Calculated properties

According to r2SCAN on r2SCAN+rVV10 geometries, intact adsorbed EtI on Ru(0001) slab with an ordered (2×2) overlayer of O adatoms in threefold hcp positions (¼ monolayer) (adsorbed at a surface density of 0.99 × 10¹⁴ per cm²) has a work function of the adsorbate-covered surface of 4.24 eV.